First-principles data

chalcopyrite CuGaTe2 [I-42d] / HISS+SOC / calculated band gap 1.55 eV [experiment: band gap 1.23 eV (chalcopyrite)]
Rb2AcLaSe4 [P2/m], fixed K2AcLaSe4 cell / r2SCAN / calculated smallest direct gap 2.718 eV
ordered In0.25Ga0.75As [Pmm2] / LDA / volume 23.5 Å³ per atom
In4NAs3 [P3m1], at 6 gigapascals / r2SCAN / volume 23.2 Å³ per atom
La2Rh4CoNiB2 [I4/mmm] / SevenNet-l3i5 (machine-learned potential) / bulk modulus 149 GPa
MoS3 [Imma], (001) in-plane biaxial strain of -2% / r2SCAN-L / density of states within about 0.2 eV of the Fermi level 0.745 states/eV per atom
Au2AgPd3In2 [C222] / SevenNet-l3i5 (machine-learned potential) / volume 17.7 Å³ per atom
YGaO3 [R3c] / PBEsol / volume 11.2 Å³ per atom